First-principles data

- Ti2GaC MAX phase [P63/mmc], Ag substituting for Ti, 1 in 16: HSE06 electronic density of states near the Fermi level (within about 0.4 eV) 0.361 states/eV per atom
- WC-type NbN, Cu incorporated on the Nb sublattice (CuNb), substituted fraction x = 1/18: HSE06 electronic density of states near the Fermi level (within about 0.4 eV) 0.095 states/eV per atom
- Ag3Al5 [P3m1]: MS-PBEl electronic density of states near the Fermi level (within about 0.4 eV) 0.356 states/eV per atom
- Ta2Mo2S3Se5 [P3m1], neutral Se-site vacancy (VSe) (site 1 of 5), supercell of 48 atoms: LDA electronic density of states near the Fermi level (within about 0.4 eV) 0.437 states/eV per atom
- La6ZrO12 [R-3], neutral O-site vacancy (VO) (next to 4 La), supercell of 38 atoms: r²SCAN+rVV10 electronic density of states near the Fermi level (within about 0.4 eV) 0.867 states/eV per atom
- A15 Mo3Al [Pm-3n], Fe substituting for Mo, 16.7% Fe: vdW-DF3-opt1 electronic density of states near the Fermi level (within about 0.4 eV) 0.659 states/eV per atom
- Pd5HgP [P4/mmm]: vdW-DF3-opt1 electronic density of states near the Fermi level (within about 0.4 eV) 0.424 states/eV per atom
- LaRhSi2 [P21/m], neutral La vacancy, 32-atom cell: r²SCAN electronic density of states near the Fermi level (within about 0.4 eV) 0.455 states/eV per atom
- Hf3Si [Pm-3n], Zr incorporated on the Hf sublattice (ZrHf), substituted fraction x = 1/24: r²SCAN electronic density of states near the Fermi level (within about 0.4 eV) 1.022 states/eV per atom
- AlB2-type VB2 [P6/mmm]: WC electronic density of states near the Fermi level (within about 0.4 eV) 0.400 states/eV per atom
- CoPd7 [C2/m], Ru incorporated on the Co sublattice (RuCo), substituted fraction x = 1/4: r²SCAN electronic density of states near the Fermi level (within about 0.4 eV) 1.030 states/eV per atom, spin polarisation near the Fermi level -30.72 %, total spin magnetic moment of the cell 19.22 μ_B, largest single-site spin moment (m_max) 2.376 μ_B
- Hf2NbTi2C5 [R-3m]: SCAN+rVV10 electronic density of states near the Fermi level (within about 0.4 eV) 0.206 states/eV per atom